Relaxed structures from a DFT study of the reaction Al(dmap)(CH3)* → Al(dmap)* + CH3* on Al/Ni-terminated NiAl(110) precovered with 3.2 Al(CH3) per nm²

They can include metastable forms and reference structures, such as a clean host or a free molecule. Learned potentials proposed many of the starting structures, and made any amorphous part.

A slab (Al35C3H9Ni32), relaxed in rev-vdW-DF2 with the first 32 atoms held:
79
Lattice="9.9787 0 0 -3.3262 9.408 0 0 0 25" pbc="T T F"
Ni 0 0 6
Al 2.495 0 6
Ni 4.989 0 6
Al 7.484 0 6
Al -0.832 2.352 6
Ni 1.663 2.352 6
Al 4.158 2.352 6
Ni 6.652 2.352 6
Ni -1.663 4.704 6
Al 0.832 4.704 6
Ni 3.326 4.704 6
Al 5.821 4.704 6
Al -2.495 7.056 6
Ni 0 7.056 6
Al 2.495 7.056 6
Ni 4.989 7.056 6
Al 0.832 1.176 8.037
Ni 3.326 1.176 8.037
Al 5.821 1.176 8.037
Ni 8.316 1.176 8.037
Ni 0 3.528 8.037
Al 2.495 3.528 8.037
Ni 4.989 3.528 8.037
Al 7.484 3.528 8.037
Al -0.832 5.88 8.037
Ni 1.663 5.88 8.037
Al 4.158 5.88 8.037
Ni 6.653 5.88 8.037
Ni -1.663 8.232 8.037
Al 0.832 8.232 8.037
Ni 3.326 8.232 8.037
Al 5.821 8.232 8.037
Ni 1.663 2.36 10.05
Al 0.83 4.702 10.048
Al 5.828 4.696 10.045
Ni 0.011 7.052 10.048
Ni 6.632 9.403 10.047
Al 2.486 0.003 10.056
Ni 4.992 0.005 10.059
Al -0.822 2.349 10.055
Ni 6.66 2.34 10.055
Al 4.154 2.362 10.056
Ni 3.328 4.721 10.051
Ni 8.316 4.7 10.053
Ni 4.995 7.047 10.056
Al -2.487 7.051 10.055
Al 2.501 7.084 10.084
Al 4.141 9.383 10.087
Ni 8.341 1.148 12.021
Ni 3.281 1.207 11.979
Ni 0.036 3.528 11.98
Ni 5.005 3.552 12.032
Ni 6.686 5.828 12.032
Ni 1.62 5.883 12.014
Ni -1.666 8.231 11.977
Al 5.757 1.229 12.135
Al 7.551 3.464 12.139
Al 4.147 5.9 12.074
Al 5.866 8.17 12.135
Al 0.769 8.283 12.143
Al 0.822 1.165 12.18
Al 2.508 3.563 12.186
Al -0.827 5.879 12.193
Ni 3.288 8.278 12.258
Al 5.78 4.736 13.942
Al 7.574 0.153 14.003
Al 2.423 6.886 13.991
C 7.726 0.383 15.947
C 5.82 4.707 15.903
C 2.262 6.67 15.937
H 8.267 1.311 16.185
H 1.848 5.68 16.181
H 6.601 4.017 16.26
H 4.856 4.372 16.315
H 6.042 5.706 16.31
H 6.733 0.429 16.422
H 3.234 6.772 16.443
H 1.584 7.432 16.354
H 4.95 8.952 16.401
